Computed values

formula; space group; method; Re ε_r at 633 nm wavelength; imaginary part of the dielectric function at 633 nm
iron silicide (FeSi); Pm3̄m; r²SCAN; 14; 15
europium sulfide (EuS); Pm3̄m; r²SCAN; 5.3; 0.73
Ba2ZrIrO6; Fm-3m; r²SCAN; 4.8; 0.06
intermetallic Sc₃Zr; Imm2; r²SCAN; 1.4; 24
intermetallic VW₂Mo₂; R3̄m; r²SCAN; -0.04; 27
intermetallic Ti₅VPd₄; P4/mmm; r²SCAN; -5.4; 16
Ca3IrC4; C2/m; r²SCAN; 8.6; 6.4
VRh4Pt2; C2/m; r²SCAN; -31; 41
intermetallic BaPd₂Zn₂; I4/mmm; r²SCAN; -4.6; 13
intermetallic Ca₃Pd₇Au₂; R3̄m; r²SCAN; -8.6; 20
Ca₉Sb₃N₂; P3̄m1; r2SCAN+rVV10; 2.8; 4.3
NiRhGe2; Pmn21; r²SCAN; 6.7; 23